Computed values

Task: estimate the RPBE result for the (010) surface of monoclinic CoGe [C2/m] (no spin).
Answer: surface energy per unit area 1.37 J m-2

Task: estimate the DFT-r2SCAN result for Be5 Sb2 Te4(1 0 1) surface [I41/amd, tetragonal].
Answer: surface energy per unit area 0.51 J m-2